1. clean W(110), reaction Hf(MeCp)2Me(OMe) → C14H19HfO* + H* (by C-H scission; Hf(MeCp)2Me(OMe) = methoxo(methyl)bis(methylcyclopentadienyl)hafnium) at a full inhibitor layer of butanal (bound by butanal → C4H7O* + ½ H2; 4.0 per nm²), less one molecule per cell,, 1.48 nm² supercell, gas pressure 10 Pa: transition-state theory on rev-vdW-DF2//r2SCAN+rVV10 (remark: not checked against measurements; with estimated vibrations) Arrhenius parameter Ea for the rate constant from the adsorbed state at 250 °C 0.99 eV, log10 of the surface reaction rate constant relative to the adsorbed state, k in s⁻¹, T = 250 °C 1.1, base-10 logarithm of the reverse rate coefficient in s⁻¹ at 250 °C 7.6, log10 of the fraction of impinging molecules that react at 250 °C -9.6
2. beta-Si₃N₄ (0001) with 6.0 OH and 6.0 NH groups per nm², reaction O-H* + MoO2Cl2 → O-MoO2Cl* + HCl at a full inhibitor layer of (dimethylamino)trimethylsilane (bound by SiMe3(NMe2) + H* → SiC3H9* + C2H7N; 2.0 per nm²), 1.50 nm² supercell, gas pressure 10 Pa: transition-state theory on rev-vdW-DF2//r2SCAN+rVV10 (remark: not checked against measurements; from a constrained structure, not a true saddle; the slab has a lower form; with estimated vibrations) Arrhenius parameter Ea for the rate constant from the adsorbed state at 400 °C 1.20 eV, log10 of the surface reaction rate constant relative to the adsorbed state, k in s⁻¹, T = 400 °C 3.3, log10 of the fraction of impinging molecules that react at 400 °C -12.0